Computed values

At the PET-MAD-S 1.6 (machine-learned potential) level, ordered Mg0.25Cd0.25Hg0.5Se (Pm) shows a lowest optical phonon at the zone centre (negative if imaginary) of 20.69 cm⁻¹. According to DFT-HSE06, LiRuBr6 (lithium ruthenium bromide) (R-3) (remark: not the ground state) has a lowest optical phonon at the zone centre (negative if imaginary) of -56.65 cm⁻¹. At the DFT-r2SCAN level, Ag4Zn2InGa (Cmmm) (-0.75% uniaxial strain along [001]) shows a lowest optical phonon at the zone centre (negative if imaginary) of 30.15 cm⁻¹. At the DFT-r2SCAN level, KBa2SbO (P4/mmm) shows a lowest optical phonon at the zone centre (negative if imaginary) of 37.37 cm⁻¹, a mean lattice thermal conductivity at 300 K of 1.229 W/(m K), a lattice thermal conductivity across the c axis at 300 K of 1.261 W/(m K), a lattice thermal conductivity along the c axis at 300 K of 1.164 W/(m K) and a mean lattice thermal conductivity at 300 K with a single isotope of each element of 1.232 W/(m K).